First-principles data

formula, symmetry, method, remark, total magnetic moment per atom [μB/atom]
cubic silver tantalum telluride (Ag3TaTe4), #215, r2SCAN+rVV10, -, 0.0
hexagonal In3Mo2Te4Se3, #174, r2SCAN+rVV10, -, 0.0
monoclinic TcB3O8, #4, r2SCAN+rVV10, -, 0.0
tetragonal copper cadmium titanium sulfide (Cu2CdTiS4), #111, r²SCAN, -, 0.0
Ba4Al6O12(O2), I-42m, r²SCAN, -, 0.0
cubic NiSbAs, #198, r²SCAN, -, 0.0
tetragonal Ba3Ag2O4Br2, #139, r2SCAN+rVV10, -, 0.0
tetragonal cobalt silicide (Co5Si), #123, r²SCAN, -, 1.2
orthorhombic lead nickel oxide (PbNiO3), #62, HSE06, the magnetic order is undecided, 0.0
tetragonal Ta5Ru14Sn9 intermetallic, #139, r²SCAN, the magnetic order is undecided, 0.0
orthorhombic tungsten rhenium silicide (W2ReSi6), #21, r²SCAN, -, 0.0
monoclinic gallium rhodium oxide (Ga3RhO6), #8, r²SCAN, -, 0.0
Sc6N5, C2/m, r²SCAN, -, 0.0
Ca5Y4Ge10, Pm, r²SCAN, -, 0.0
tetragonal titanium copper oxide (Ti2CuO), #129, r²SCAN, -, 0.0
orthorhombic lanthanum indium oxide (La3InO6), #36, r²SCAN, -, 0.0
orthorhombic yttrium silicide (Y5Si4), #62, LDA, -, 0.0
orthorhombic CaNbBO, #63, r²SCAN, -, 0.0
tetragonal NbRu intermetallic, #123, r²SCAN, -, 0.0
HgXe35, P-6m2, rev-vdW-DF2, -, 0.0
tetragonal niobium nitride (Nb4N5), #87, r²SCAN, -, 0.0
triclinic Y2Te5O13, #2, r2SCAN+rVV10, -, 0.0
CsK3Li4Ba2Ni2As4S4, Pmmn, r2SCANh, -, 0.0
orthorhombic La2ReO4Cl2, #65, r2SCAN+rVV10, -, 0.0
orthorhombic RuBi2 intermetallic, #58, r2SCAN+rVV10, -, 0.0
trigonal Hf3Pt2CuInSn2, #156, r²SCAN, -, 0.0
cubic RuSn intermetallic, #198, r2SCANh, -, 0.0
orthorhombic Ra2MgH2S2, #62, HSE06, -, 0.0
cubic KBa7In4Nb4O24, #215, r²SCAN, -, 0.0
rhombohedral La9C48O8, #166, r2SCAN+rVV10, -, 0.0
trigonal Cs8MnSn8I7O48, #149, r2SCANh, the magnetic order is undecided, 0.0
rhombohedral Sr4Mg2WTeO12, #148, r2SCAN+rVV10, -, 0.0